First-principles data

formula	symmetry	system	functional	remark	result
4H-SiC	P63mc	C on Si's site next to vanadium (V, which isn't a vacancy) on Si's site, 4H polytype, charge 0, C1 symmetry, local vibrational mode: the 6th highest of 6, mostly of atoms other than the defect's C, in a phonon gap	r²SCAN	-	fraction of the mode's kinetic energy on one C atom 1.63 Å from the defect C atom 0.27; fraction of the mode's kinetic energy on one C atom 1.68 Å from the defect C atom 0.16; fractional contribution to the mode kinetic energy from a C atom in the neighbourhood of the defect 0.13; fraction of the mode's kinetic energy on one C atom 1.67 Å from the defect C atom 0.10; fraction of the mode's kinetic energy localized on the defect's C atom 0.02; fractional contribution to the mode kinetic energy from a V atom in the neighbourhood of the defect 0.02
α-quartz GeO2	P3121	Mg on Ge's site, net spin 4 μB at charge +2 and 3 μB at charge +1, in a metastable form at charge +1	DD-r2SCAN	it has rearranged away from the named sites; the same atoms are lower as another defect; the spin is unsure; a real capture probably passes through an excited state; such barriers missed their lab check, and real ones can be far lower	classical hole-capture energy barrier from the crossing of the configuration-coordinate curves, initial charge +1 0.17 eV; activation barrier for capture of a hole at charge +1, Marcus model 0.11 eV